Task: estimate the hybrid DFT (HSE06) result for a selenium substitutional on oxygen (SeO) in InGaZnO4 (P2/m, monoclinic) (Ga and Zn ordered in rows, charge +1, spin 1/2, on the O site with 2 Ga and 2 Zn at a mean 2.03 Å, about Cs symmetry, nucleus: Ga with 3 O at 1.81 to 1.88 Å and 1 Se at 2.33 Å, 2.33 Å from the atom with the most spin, mean of 2 alike) (remark: this charge is never the stable one; the isotropic part lacks core polarization).
Answer: ⁶⁹Ga isotropic hyperfine coupling -40.8 MHz and b(⁶⁹Ga) (axial hf term, A∥ = a + 2b) -1.21 MHz

Q: What does optB88-vdW//PBE0-D3(BJ) give for the gas-phase reaction ZrCp2Cl2 → ZrCp2Cl + Cl (remark: not checked against measurements)?
A: The heat of reaction, ΔH, at 298 K is 427.8 kJ mol⁻¹.

Q: What does DFT (PBEsol) give for L12 NbZn3 (Pm-3m) (remark: not checked against measurements)?
A: The electron-phonon coupling constant λ is 0.174, the λ_tr is 0.206 and the logarithmic average phonon frequency ω_log is 18.5 meV.

Task: estimate the transition-state theory on rev-vdW-DF2//r2SCAN+rVV10 result for bis(ethylcyclopentadienyl)ruthenium adsorbed on a full inhibitor layer of butylphosphonic acid (bound by BuPO3H2 + OH* → PC4H10O3* + H2O; 5.6 per nm²), less one molecule per cell, on Cu2O(100) with 5.6 bridging OH per nm² (a model of copper's native oxide) (1.43 nm² cell, gas at 10 Pa) (remark: not checked against measurements; the reference layer relaxed to a lower form; with estimated vibrations).
Answer: log10 of the equilibrium site occupancy (fraction of sites) by the intact molecule at 250 °C, neglecting reactions -9.1

Q: What does DFT (r2SCAN) give for a Ga vacancy with added 3 H near the interface of amorphous Al2O3 on amorphous InGa3Zn2O8 (distance from interface 1 into the amorphous InGa3Zn2O8: 2.2 Å) (remark: one site in one model; the defect moves or rebonds away from this site; not checked against measurements)?
A: The binding energy of 3 H relative to free atoms (positive = bound), with the Fermi level at midgap of amorphous InGa3Zn2O8 is 12.98 eV and the E_b relative to 3 free H atoms (positive if bound), E_F at the CBM of a-InGa3Zn2O8 is 10.42 eV.

Task: estimate the RPBE + defect scattering theory result for off-center H on Ni's site in Ni2Si (Pnma) (the 4c Ni site whose nearest neighbor is Si at 2.29 Å) (remark: not checked against measurements).
Answer: orientationally averaged specific residual resistivity (dilute limit) 11.7 μΩ cm per at.%

Task: estimate the HSE06+D3(BJ)//r2SCAN+rVV10 result for Rh_2/1T-PtSe2 (monolayer) (no reaction with the surface) (remark: the same calculation in r2SCAN+rVV10 missed its lab check; rests on an intact structure that is metastable against reacting with the surface).
Answer: energy of the heaped or upright form less the flat-lying form 1.36 eV

Q: What does B2GP-PLYP-D3(BJ)//ωB97X-D3(BJ) give for the gas-phase DEA pathway from InCl(NH2) to the fragment anion NH2⁻ and its neutral counterpart InCl (remark: not checked against measurements)?
A: The 0 K thermochemical limit for the reaction is 0.20 eV.

Task: estimate the B2GP-PLYP-D3(BJ)//ωB97X-D3(BJ) result for gas-phase SiH(OH)⁺ production via e⁻ + SiH(OH)2 → SiH(OH)⁺ + OH + 2e⁻ (remark: not checked against measurements).
Answer: 0 K thermochemical limit for the reaction 12.57 eV

Task: estimate the r2SCAN ΔSCF on HSE06 geometries result for a Si atom (bonded to 3 O at 1.60 to 1.63 Å and 1 Se at 2.22 Å; bonded to the added Se; 2.2 Å into the amorphous SiO2 from the interface) at an N dangling bond (backed by two Si) with Se in place of the N (charge 0; 2.1 Å into the amorphous SiO2 from the interface) in a stack of SiO2/Si(001) structure after nitridation (remark: atoms' shifts narrowly missed their lab check; one small model of the interface; the frozen core made Si's shifts 12% too large in test molecules; includes this model's interface dipole).
Answer: BE(Si 2p) − mean BE(Si 2p inside defect-free Si) 3.47 eV

Task: estimate the r2SCAN on HSE06 geometries result for C on Al's site next to a vacancy of Al in alpha-Al2O3 (R-3c) (charge +1, spin 3/2, about C1 symmetry, nucleus: O with 3 Al at 1.87 to 1.94 Å, 5.13 Å from the atom with the most spin, mean of 2 alike) (remark: a state with opposed spins is lower; the ground state is unsure; in a test radical the isotropic part was over 25% off the all-electron value).
Answer: isotropic ¹⁷O HFCC -29.1 MHz and ¹⁷O axial hyperfine parameter b with A∥ = a + 2b -35.9 MHz

Q: What does optB88-vdW//r2SCAN+rVV10 give for methoxo(methyl)bis(methylcyclopentadienyl)hafnium adsorbed on a full inhibitor layer of butanal (bound by butanal → C4H8O*; 0.9 per nm²) on amorphous Si3N4 with 4.3 NH2 and 4.3 NH per 100 Å² of surface (1.16 nm² surface unit cell) (remark: not checked against measurements; one patch of a glass that a learned potential made; the slab has a lower form)?
A: The molecular ΔE_ads (negative for binding) is -1.40 eV.

Task: estimate the ωB97M(2) with measured sublimation enthalpies result for the reaction Ir(C2H4)2(acac)(g) → Ir(s) + 2 C2H4(g) + 3/2 C2H2(g) + 2 CO(g) + 2 H2(g) (acac: acetylacetonate) (remark: the same calculation in ωB97M-V missed its lab check).
Answer: reaction enthalpy at 298 K 5.62 eV

Task: estimate the r2SCAN+rVV10 result for a freestanding anatase (I41/amd) TiO2 (100) slab with 8 cation layers (2×1 cell, with 2 × (O replaced by 2 F) on each face per 72 Å² cell) (remark: not checked against measurements; the k-mesh can miss a band edge).
Answer: ionisation potential averaged over the two faces 8.71 eV, mean of the top- and bottom-surface EAs 5.92 eV and calculated bandgap energy (counting any surface states) 2.79 eV

Q: What does r2SCAN+rVV10 give for iridium cluster (n = 6) on a monolayer MoTe2 support (lowest-energy flat-lying configuration) (remark: the flat form isn't level)?
A: The minimum Ir-Ir interatomic distance in the cluster is 2.41 Å, the distance to the nearest surface Te atom is 2.49 Å, the q_B(cluster) is -1.46 e, the cluster net spin magnetic moment from Hirshfeld analysis is 3.4 Bohr magnetons and the adhesion energy from a single-point free-cluster reference at the supported geometry (positive if bound) is 7.38 eV.

Q: What does r2SCAN + Landauer transport give for the (132) twin boundary in C54 TiSi2 (with a the shortest axis and c the longest) (remark: this method missed its lab check on pure metals' clean boundaries; may not be converged)?
A: The resistance–area product (RA) is 2.17 fΩ m², the electron reflection coefficient R (mean) is 57.6 % and the Landauer conductance per unit cross-sectional area is 0.2657 ×10¹⁵ S/m².

Task: estimate the B2GP-PLYP-D3(BJ)//ωB97X-D3(BJ) result for the gas-phase dissociative electron attachment e⁻ + MoCl5(SMe) → MoCl5⁻ + SMe (remark: not checked against measurements).
Answer: 0 K thermochemical limit for the reaction -3.15 eV

Task: estimate the r2SCAN+rVV10 result for a neutral B atom on Ge's site in Ge(001)-(2×1):Cl (surface cell area 1.28 nm²).
Answer: bond-averaged d(B–host) for B in the surface atomic layer 2.16 Å, average boron–host bond length (boron in the second atomic layer) 2.12 Å, mean length of the B atom's bonds to the host (in the third atomic layer (between the dimer rows)) 2.17 Å, mean length of the B atom's bonds to the host (in the third atomic layer (under a dimer row)) 2.12 Å, mean length of the B atom's bonds to the host (in the fourth atomic layer (between the dimer rows)) 2.16 Å and mean length of the B atom's bonds to the host (in the fourth atomic layer (under a dimer row)) 2.12 Å

Q: What does r2SCAN on r2SCAN+rVV10 geometries give for one Ne atom in amorphous HfSiO4 (at one cell's bottleneck, in a ring of 3 Hf, 4 Si and 7 O atoms, centred 1.46 Å from the nearest atom of the undisturbed glass, closest contact Ne to O 2.32 Å) (remark: not checked against measurements; a learned potential made the glass; the top is approximate, as no saddle converged)?
A: The bottleneck energy of the easiest permeation path through the glass, relative to the permeant in vacuum is 1.33 eV and the diffusion activation energy E_D (maximum along the most favourable pathway through the glass, measured from the most stable site) is 1.41 eV.

Task: estimate the rev-vdW-DF2 on r2SCAN+rVV10 geometries result for the reaction Si-C + NH3 → Si-NH2 + H-C of one molecule with one Si-C bond in silicon oxycarbide (amorphous, 9 at% C, 0 at% H, model formula Si42C10O64) (r(Si–C) = 2.05 Å, one bond selected for low E_TS, attacked Si CN = 2 (O) + 2 (C), leaving C CN = 4 (Si), θ(Si–C–Si) = 100°/101°/113° to this bond) (remark: barely checked against measurements; the glass is a bond-switching model; probably about 0.2 eV too low, to judge by coupled cluster on molecules).
Answer: barrier height ΔE‡ relative to the infinitely separated molecule and glass 0.38 eV and transition-state energy above the molecule's lowest state beside the bond 1.07 eV

Task: estimate the rev-vdW-DF2 on r2SCAN+rVV10 geometries result for the reaction Si-H + HCl → Si-Cl + H2 of one molecule with one Si-H bond in non-crystalline SiCN hydrogenated to 39 at.% H (cell formula Si36N22C28H54) (at one 1.5 Å bond picked for a low product, with the attacked Si bonded to 1 H, 1 N and 2 C, and the leaving H to 1 Si) (remark: not checked against measurements; the glass is a bond-switching model).
Answer: reactant complex energy with respect to the isolated molecule and the empty glass -0.38 eV

Q: What does scalar-relativistic r2SCAN give for an isolated pair of neutral Kr and Hf atoms (lowest electronic state found, spin-unrestricted)?
A: The ⟨S**2⟩ at r = 1.4 Å is 1.01, the ⟨S**2⟩ at r = 1.5 Å is 1.01, the ⟨S**2⟩ at r = 1.6 Å is 1.01, the ⟨S**2⟩ at r = 1.8 Å is 2.22, the ⟨S**2⟩ at r = 2 Å is 2.22 and the ⟨S**2⟩ at r = 2.2 Å is 2.23.

Q: What does DFT (r2SCAN) give for wurtzite-type AlN containing Si at 6.25% of cation sites and charge-balancing cation vacancies at 2.08% of cation sites ((0001) film, -2% biaxial strain, one Al44Si3N48 SQS, single-domain) (remark: the same calculation in r2SCAN+rVV10 missed its lab check)?
A: The piezoelectric charge constant d33,f of a clamped film, perpendicular to the film plane is 2.64 pm/V.

Task: estimate the DFT (r2SCAN) result for a-Ga2O3 with interstitial H (charge -1, as a hydroxyl whose O is bonded to Ga at 1.94 Å, with the next O 2.0 Å from H) (remark: a learned potential made the glass; this method's wavenumbers just missed their lab check).
Answer: O-H stretching mode frequency (harmonic) 3616 cm^-1, d_O-H 0.971 Å and QTAIM charge of H 0.59 e